r2SCAN gives BN (F-43m, no. 216) (in shear on (111) along [-1-12], other stresses relaxed) a stiffness of the softest long-wavelength acoustic wave (at 23.2% shear strain) of 125.7 GPa. r2SCAN gives W (Im-3m) (under a constant hydrostatic pressure of 4 GPa, in tension along [100], other stresses relaxed, stress and strain counted from the hydrostatic state) a stiffness of the softest long-wavelength acoustic wave (at 12.5% tensile strain) of 32.2 GPa. r2SCAN predicts that RuAl (Pm-3m) (under a constant hydrostatic tension of 2 GPa, in tension along [100], other stresses relaxed, stress and strain counted from the hydrostatic state) has a stiffness of the softest long-wavelength acoustic wave (at 15% tensile strain) of 52.9 GPa. r2SCAN predicts that SiO2 (P3121) (α-quartz structure, in biaxial tension in (0001), equal strains in the plane, free along its normal) has a stiffness of the softest long-wavelength acoustic wave (at 22% biaxial strain) of 24.3 GPa and a stiffness of the softest long-wavelength acoustic wave (at 32% biaxial strain) of 37.1 GPa. r2SCAN predicts that TiN (Fm-3m, no. 225) (in uniaxial strain normal to (100), lateral lattice held) (remark: past the first instability in r2SCAN) has a stiffness of the softest long-wavelength acoustic wave (at 9% tensile strain) of 99.1 GPa and a stiffness of the softest long-wavelength acoustic wave (at 12% tensile strain) of 44.2 GPa. r2SCAN predicts that GaAs (F-43m, no. 216) (in biaxial tension in (100), equal strains in the plane, free along its normal) has a stiffness of the softest long-wavelength acoustic wave (at 18% biaxial strain) of 5.5 GPa. r2SCAN gives WSi2 (I4/mmm, no. 139) (C11b structure, under a constant hydrostatic pressure of 4 GPa, in tension along [001], other stresses relaxed, stress and strain counted from the hydrostatic state) (remark: past the first instability in r2SCAN) a stiffness of the softest long-wavelength acoustic wave (at 10% tensile strain) of 106.3 GPa and a stiffness of the softest long-wavelength acoustic wave (at 15% tensile strain) of 42.4 GPa. r2SCAN gives InP (F-43m, no. 216) (in shear on (001) along [110], other stresses relaxed) a stiffness of the softest long-wavelength acoustic wave (at 28% shear strain) of 6.4 GPa. r2SCAN gives Au (Fm-3m) (in shear on (001) along [110], other stresses relaxed) a stiffness of the softest long-wavelength acoustic wave (at 7% shear strain) of 0.2 GPa. r2SCAN gives Ru (P63/mmc) (in compression along [10-10], other stresses relaxed) (remark: past the first instability in r2SCAN) a stiffness of the softest long-wavelength acoustic wave (at 11% compressive strain) of 55.2 GPa. r2SCAN gives Al (Fm-3m, no. 225) (in tension along [100], other stresses relaxed) a stiffness of the softest long-wavelength acoustic wave (at 15% tensile strain) of 13.7 GPa and a stiffness of the softest long-wavelength acoustic wave (at 17.5% tensile strain) of 8.2 GPa. r2SCAN predicts that AlN (P6_3mc, no. 186) (wurtzite structure, in shear on (11-22) along [11-2-3], other stresses relaxed) has a stiffness of the softest long-wavelength acoustic wave (at 12.2% shear strain) of 38.0 GPa.